First-principles data

[DFT-LDA] monoclinic Sb₄SSe₃Te₂ [Cm, no. 8], two-dimensional (2D) nanosheet, 2 monolayers (remark: doubtful): CBM depth below vacuum = 5.5 eV
[DFT (PBE)] ZrN, (101̄0)-cut slab, thickness ≈ 8 Å: work function Φ = 3.9 eV